PBEsol + spin-orbit coupling gives Y₂HfN₃ [P-3m1, trigonal] an EPC constant λ of 0.36, a partial λ of the lowest three phonon branches relative to λ_tot of 15 %, a superconducting critical temperature T_c of 0.24 K, an anisotropic superconducting transition temperature of 0.26 K, a McMillan T_c of 0.30 K and an Allen–Dynes T_c of 0.30 K.

r2SCAN predicts that spinel ZnCr₂S₄ (absolute temperature 300 K) has a median mean free path of heat carriers of 210 nm, a κ-weighted median phonon speed of 3.3 km/s and a median phonon lifetime (heat-carrying modes) of 49 ps.